Calculated properties

Calculations on O vacancy in wurtzite BeO (P63mc) with HSE (remark: further charges may be stable) yield a transition level above valence band (+2/+1) of 3.99 eV, a transition level below conduction band (+2/+1) of 5.58 eV, a transition level above valence band (+1/0) of 4.10 eV, a transition level below conduction band (+1/0) of 5.48 eV, a transition level above valence band (0/-2) of 8.41 eV and a transition level below conduction band (0/-2) of 1.16 eV.
With r²SCAN with HSE06 band edges, we obtain for the N$_{\mathrm{O}}$ defect in lanthanum zirconate (La$_2$Zr$_2$O$_7$) (#12) (Wyckoff position 4i (0.44, 0, 0.72)) a transition level above valence band (+2/+1) of 1.50 eV, a transition level below conduction band (+2/+1) of 4.14 eV, a transition level above valence band (+1/0) of 1.61 eV, a transition level below conduction band (+1/0) of 4.03 eV, a transition level above valence band (0/-1) of 2.06 eV and a transition level below conduction band (0/-1) of 3.58 eV.
With HSE, we obtain for the Ta$_{\mathrm{Bi}}$ defect in Bi$_4$Ta$_2$O$_{11}$ (#2) (Wyckoff position 2i (0.25, 0.87, 0.02)) (remark: further charges may be stable) a transition level above valence band (+2/0) of 3.16 eV and a transition level below conduction band (+2/0) of 0.90 eV.
Calculations on the N$_{\mathrm{Te}}$ defect in Zn$_4$TeSe$_3$ (#215) with HSE yield a transition level above valence band (0/-1) of 0.10 eV and a transition level below conduction band (0/-1) of 2.03 eV.